GW (G₀W₀@r2SCAN) predicts that the Al_{Cu} defect in 3R β-CuCNS (1 out of 8) has a calculated largest energy gap near the Fermi level of 1.495 eV and a calculated gap between the highest occupied and lowest unoccupied levels of 1.495 eV. As measured, CuCNS (β, R3m) has an optical gap of 3.6 eV (p-type, absorption edge at 345 nm, diffuse reflectance).
HSE gives rhombohedral ThCdNAs (R-3m) a calculated largest energy gap near the Fermi level of 1.110 eV and a calculated gap between the highest occupied and lowest unoccupied levels of 1.110 eV.
HSE predicts that the In_{Y}⁰ defect in monoclinic yttrium scandium indium nitride (YSc2InN4) (P2/m) (32-atom supercell) has a calculated largest energy gap near the Fermi level of 2.055 eV and a calculated gap between the highest occupied and lowest unoccupied levels of 2.055 eV.
mTASK predicts that the In_{Ca} defect in trigonal calcium silver selenide (CaAg2Se2) (P-3m1) (1 out of 6) has a calculated largest energy gap near the Fermi level of 1.171 eV and a calculated gap between the highest occupied and lowest unoccupied levels of 0.000 eV.